{"compound": "scheelite-type ScVO₄", "system": "lanthanum-for-vanadium substitution (La(V)), 1 out of 8", "method": "r²SCAN+D3(BJ)-ATM", "net spin magnetic moment per cell [μ_B]": 2, "largest local spin magnetic moment μ_spin [μ_B]": 0.301}
{"compound": "spinel Mg₂GeO₄", "system": "platinum-for-germanium substitution (Pt(Ge)), 1 out of 8", "method": "r2SCAN", "remark": "doubtful", "net spin magnetic moment per cell [μ_B]": 2, "largest local spin magnetic moment μ_spin [μ_B]": 0.954}
{"compound": "MgC₂", "space_group": "P4₂/mnm, tetragonal", "system": "molybdenum-for-magnesium substitution (Mo(Mg)), 1 out of 16", "method": "PBEsol+SOC", "net spin magnetic moment per cell [μ_B]": 1.997, "largest local spin magnetic moment μ_spin [μ_B]": 1.451, "maximum magnitude of the site-projected orbital moment [μ_B]": 0.011}
{"compound": "Sn₂PtS₃Se₃", "space_group": "P3m1, trigonal", "system": "phosphorus-for-selenium substitution (P(Se)) (site 1 of 3), 1 out of 12", "method": "PBEsol", "net spin magnetic moment per cell [μ_B]": 0.999, "largest local spin magnetic moment μ_spin [μ_B]": 0.319}